DFT results

Compound; Space group; System; Method; Remark; Result
alpha-quartz SiO2; -; N in an interstitial position (N_i), overall spin moment 1 μB when the defect charge is 0, 0 μB when it is -1; HSE06 + one-dimensional multiphonon theory; "depends on where the coupling is taken; such values missed their lab check badly, and real capture can be far faster"; "direct multiphonon capture cross-section at 300 K (electron capture at charge 0) 1.4e-16 cm²; direct multiphonon capture cross-section at 150 K (electron capture at charge 0) 1.2e-16 cm²; direct multiphonon capture cross-section at 450 K (electron capture at charge 0) 1.9e-16 cm²; direct multiphonon capture coefficient at 300 K (electron capture at charge 0) 2.4e-09 cm³/s; activation energy of the capture cross-section near 300 K (electron capture at charge 0) 0.02 eV"
HfO2; Pca21; Ti on Hf's site, net spin 1 μB at charge +1 and 0 μB at charge 0; HSE06 + one-dimensional multiphonon theory; "the same atoms are lower as another defect; from an extrapolated curve; near or past the s-wave limit, so it only shows fast capture; such values missed their lab check badly, and real capture can be far faster"; "direct multiphonon capture cross-section at 300 K (hole capture at charge 0) 1.5e-15 cm²; direct multiphonon capture cross-section at 150 K (hole capture at charge 0) 5.9e-16 cm²; direct multiphonon capture cross-section at 450 K (hole capture at charge 0) 2.4e-15 cm²; direct multiphonon capture coefficient at 300 K (hole capture at charge 0) 9.2e-09 cm³/s; activation energy of the capture cross-section near 300 K (hole capture at charge 0) 0.04 eV"
wurtzite GaN; P63mc; Pt on Ga's site, net spin 2 μB at charge -1 and 1 μB at charge -2; HISS + one-dimensional multiphonon theory with HSE06 coupling; "the carrier changes its orbital on the way; such values missed their lab check badly, and real capture can be far faster"; direct multiphonon capture cross-section at 300 K (electron capture at charge -1) 1e-16 cm²
InGaZnO4; P2/m, no. 10; vacancy–Mg defect pair (V_O–Mg_Zn), cation-ordered model, O sublattice site surrounded by 3 In + 1 Zn at 2.12 Å on average, spin moment 1 μB at charge +1 and 0 μB at charge 0, higher-energy local minimum at charge 0; HISS + one-dimensional multiphonon theory with HSE06 coupling; "one charge is never the lowest (negative U); the pair isn't bound at some charges; near or past the s-wave limit, so it only shows fast capture; such values missed their lab check badly, and real capture can be far faster"; direct multiphonon capture cross-section at 300 K (electron capture at charge +1) 2.8e-12 cm²
m-ZrO2; -; Co at the Zr position (Co_Zr), overall spin moment 4 μB when the defect charge is +1, 5 μB when it is 0; HSE06 + one-dimensional multiphonon theory; "the same atoms are lower as another defect; the spin is unsure; the host also self-traps holes; from an extrapolated curve; other routes probably dominate; such values missed their lab check badly, and real capture can be far faster"; "direct multiphonon capture cross-section at 300 K (hole capture at charge 0) 1.3e-17 cm²; direct multiphonon capture cross-section at 150 K (hole capture at charge 0) 1.7e-17 cm²; direct multiphonon capture cross-section at 450 K (hole capture at charge 0) 1.2e-17 cm²; direct multiphonon capture coefficient at 300 K (hole capture at charge 0) 8.5e-11 cm³/s; activation energy of the capture cross-section near 300 K (hole capture at charge 0) -0.01 eV"
Si; -; N–S defect pair (N_i–S_Si), overall spin moment 0 μB when the defect charge is +1, 1 μB when it is 0; HSE06 + one-dimensional multiphonon theory; "depends on the cell's size; from an extrapolated curve; near or past the s-wave limit, so it only shows fast capture; such values missed their lab check badly, and real capture can be far faster"; "direct multiphonon capture cross-section at 300 K (electron capture at charge +1) 2e-13 cm²; direct multiphonon capture cross-section at 150 K (electron capture at charge +1) 4.3e-13 cm²; direct multiphonon capture cross-section at 450 K (electron capture at charge +1) 1.3e-13 cm²; direct multiphonon capture coefficient at 300 K (electron capture at charge +1) 4.2e-06 cm³/s; activation energy of the capture cross-section near 300 K (electron capture at charge +1) -0.03 eV"
beta-Ga2O3; C2/m, no. 12; As at the O position (As_O), O site, CN = 3 (Ga), d_avg = 1.87 Å, M = 0 μB (q = +1), 1 μB (q = 0), metastable at q = 0; HISS + one-dimensional multiphonon theory with HSE06 coupling; "one charge is never the lowest (negative U); from an extrapolated curve; other routes probably dominate; such values missed their lab check badly, and real capture can be far faster"; direct multiphonon capture cross-section at 300 K (electron capture at charge +1) 1.5e-17 cm²
β-Si3N4; P63/m; Ga on Si's site, net spin 1 μB at charge 0 and 0 μB at charge -1; HISS + one-dimensional multiphonon theory with HSE06 coupling; "from an extrapolated curve; near or past the s-wave limit, so it only shows fast capture; such values missed their lab check badly, and real capture can be far faster"; direct multiphonon capture cross-section at 300 K (hole capture at charge -1) 2.1e-13 cm²
4H-SiC; P6_3mc, no. 186; H–C defect pair (H_i–C_Si), h configuration on the Si sublattice, M(q = +1) = 0 μ_B, M(q = 0) = 1 μ_B, with the q = +1 state metastable; HISS + one-dimensional multiphonon theory with HSE06 coupling; "other routes probably dominate; such values missed their lab check badly, and real capture can be far faster"; "direct multiphonon capture cross-section at 300 K (electron capture at charge +1) 1e-22 cm²; direct multiphonon capture cross-section at 300 K (hole capture at charge 0) 1.7e-21 cm²"
ZnO; -; N at the O position (N_O), overall spin moment 2 μB when the defect charge is +3, 1 μB when it is +2; DD-r2SCAN + one-dimensional multiphonon theory with HSE06 coupling; "one charge is never the lowest (negative U); from an extrapolated curve; other routes probably dominate; such values missed their lab check badly, and real capture can be far faster"; direct multiphonon capture cross-section at 300 K (electron capture at charge +3) 1.5e-15 cm²
sinoite (Si2N2O); -; O monovacancy (V_O), overall spin moment 0 μB when the defect charge is +2, 1 μB when it is +1; r2SCAN + one-dimensional multiphonon theory with HSE06 coupling; "one charge is never the lowest (negative U); from an extrapolated curve; other routes probably dominate; such values missed their lab check badly, and real capture can be far faster"; direct multiphonon capture cross-section at 300 K (electron capture at charge +2) 1.9e-19 cm²
ordered Hf0.5Zr0.5O2; Pc, no. 7; W at the Hf position (W_Hf), overall spin moment 2 μB when the defect charge is 0, 3 μB when it is -1; DD-r2SCAN + one-dimensional multiphonon theory with HSE06 coupling; "from an extrapolated curve; such values missed their lab check badly, and real capture can be far faster"; direct multiphonon capture cross-section at 300 K (electron capture at charge 0) 1e-15 cm²
cubic Y2O3; Ia-3; vacancy of O, net spin 1 μB at charge +1 and 0 μB at charge 0; HISS + one-dimensional multiphonon theory with HSE06 coupling; "other routes probably dominate; such values missed their lab check badly, and real capture can be far faster"; direct multiphonon capture cross-section at 300 K (electron capture at charge +1) 4.6e-15 cm²
zinc-blende SiGe; F-43m; Mn on Si's site, an ordered alloy, net spin 4 μB at charge -1 and 5 μB at charge -2; r2SCAN + one-dimensional multiphonon theory with HSE06 coupling; "other routes probably dominate; such values missed their lab check badly, and real capture can be far faster"; direct multiphonon capture cross-section at 300 K (electron capture at charge -1) 1.1e-18 cm²
AlN; -; N-on-Al antisite defect (N_Al), total magnetization (μB): 0 for q = 0, 1 for q = -1, metastable minimum for q = 0; HSE06 + one-dimensional multiphonon theory; "a lower electronic state was found; such values missed their lab check badly, and real capture can be far faster"; "direct multiphonon capture cross-section at 300 K (electron capture at charge 0) 9.4e-24 cm²; direct multiphonon capture cross-section at 150 K (electron capture at charge 0) 2.7e-24 cm²; direct multiphonon capture cross-section at 450 K (electron capture at charge 0) 5.8e-23 cm²; direct multiphonon capture coefficient at 300 K (electron capture at charge 0) 2e-16 cm³/s; activation energy of the capture cross-section near 300 K (electron capture at charge 0) 0.09 eV"